DFT results

## Si3H8* → SiH3SiHSiH3* + H* on Cl-precovered Co/Si-terminated CoSi(100) (8.5 Cl/nm²), in-plane cell area 1.17 nm²
rev-vdW-DF2 results
remark: not checked against measurements; the surface itself rearranges; it may split as it lands; the layer rearranges into a higher form than its reference, and a lower one may exist
reaction energy E_rxn, non-interacting separate adsorbates: 0.26 eV

## bare Ru(0001), band of the bend of CH bonded to two C and Ru (mixed with the C-C stretch of CH bonded to two C and Ru; the highest in wavenumber of 6 such; 2 modes per cell) at the reacting site after the step RuCp2 → C10H9Ru* + H* (RuCp2 dissociates at a C-H bond of a ring), 1.0 nm² cell
PBEsol results
remark: not checked against measurements; the product may have lower forms
per-cell infrared absorption intensity for light polarized normal to the surface: 0.5 km/mol

## O-site F in amorphous Ga-Zn mixed oxide ([Ga]:[Zn] = 1:1), on a host O site, original nearest neighbours Ga (1.84 Å), Ga (1.86 Å) and Zn (1.94 Å)
HSE06 results
remark: a learned potential made the glass; not checked against measurements; one site in one model
Fermi level, counted upwards from the conduction band minimum, at which the ion takes two electrons and parts into a neutral O vacancy and a distant ion (charge +1): 0.09 eV

## the reaction CH3OH* → CH3O* + H* on Rh(211) precovered with 9.4 CO per nm², 1.07 nm² cell
optB88-vdW//rev-vdW-DF2 results
remark: the same calculation in rev-vdW-DF2 missed its lab check on clean surfaces' barriers; the layer rearranges into a higher form than its reference, and a lower one may exist
activation energy from the adsorbed reactant: 0.94 eV
Ea of the reverse step, with the products adsorbed apart as the reference: 0.56 eV
transition-state energy relative to that on the clean surface, both referenced to the gas phase: 0.48 eV